Crystal & Case & Method & Remark & Quadrupole coupling C_Q of ¹⁷O [MHz] \\
\hline
amorphous-phase InGaZnO₄ & O atom (bonded to 1 In and 2 Ga; to 1 In, 1 Ga and 1 Zn without the defect; 2.53 Å from the defect) at an O vacancy holding one H (charge -1; as H on metal; the missing O was bonded to 1 In, 2 Ga and 1 Zn; nearest metals Zn at 1.8 Å, Ga at 2.2 Å, Ga at 2.4 Å, In at 2.5 Å and Ga at 2.9 Å) & HSE06 on r²SCAN geometries & such values missed their lab check; a learned potential made the glass; it may ionize in a larger cell; metals trap two of the electrons, and in HSE06 such forms are almost never as stable as charge +1; includes a lasting rearrangement of the glass & 4.07 \\